La2Mn2CGe2 (C2/m), (010) surface, 4.1 Å film; DFT (PBEsol); mean distance to the nearest neighbour 2.171 Å; distance between the film's outermost nuclei 2.132 Å; shortest distance between two atoms 1.811 Å
Fe₂C, (010)-oriented film, thickness ~10 Å, Mn replacing the outermost Fe atoms; DFT (PBEsol); magnetic moment 1.02 μB/atom
MnS₂, neutral manganese vacancy in a sheet, 36-atom supercell, Mn-rich conditions; HSE06 hybrid DFT (remark: doubtful: it includes the strain energy of another functional's geometry); formation energy 5.89 eV
PdAu2Ag5 (Pbam), neutral Pd-on-Au antisite, 32-atom cell, from the pure elements; r2SCAN+SOC (remark: doubtful: it includes the strain energy of another functional's geometry); formation energy -0.02 eV
Ag2SnSe3 (Cmc21), (010) surface, 11.0 Å film; r2SCAN meta-GGA; electron affinity 4.78 eV
Gd3YCu2O8 (Amm2); DFT (PBEsol) (remark: doubtful: the cell and its end members may not have kept one structure); energy of mixing from Gd2CuO4 and Y2CuO4 in the I4/mmm structure 0.318 meV/atom
Na₃VBr₆ (C2, no. 5); HSE06 hybrid DFT; calculated gap between filled and empty levels 2.735 eV; largest spin moment on one atom 1.940 μB
Sr₄Pd₆Cu₂SnSb₇ (Cm, no. 8), mid pair; r2SCAN meta-GGA; density of states within about 0.4 eV of the Fermi level 0.395 states/eV per atom
Sr₂IrNi (R3m, no. 160), palladium substitutional on iridium, substitution level 1/7; r2SCAN meta-GGA (remark: doubtful: two programs disagree under PBEsol); lattice constant c 24.32 Å
tilasite (CaMgAsO₄F); HSE03; calculated widest gap near the Fermi level 6.047 eV; calculated gap between filled and empty levels 6.047 eV
Nb₂CN (P6₃/mmc, no. 194); SevenNet-0 (machine-learned potential); volume 11.4 Å³/atom
GaAlBi₂(1 1 0) surface (I-42d, no. 122), slab thickness = 9.0 Å; HSE06 hybrid DFT; electron affinity 3.56 eV
ScMnGe (I4/mmm); r2SCAN meta-GGA (remark: doubtful); volume 17.8 Å³/atom
tetragonal Sr₂CoOsO₆(1 0 0) surface, slab thickness = 8.2 Å; SOGGA (remark: doubtful: it includes the strain energy of another functional's geometry); surface energy 1.25 J/m2
Sc₅ZrAg₄ (P4/mmm, no. 123); r2SCAN meta-GGA; volume 20.7 Å³/atom
Sc₅Al₃N₈ (P4mm, no. 99), neutral aluminum vacancy (site 2 of 2), 32 atoms/cell; MS-B86bl (remark: doubtful: the moment doesn't fit the electron count, so bands are partly filled on this k-mesh); net spin moment of the cell 1.125 μB; largest spin moment on one atom 0.169 μB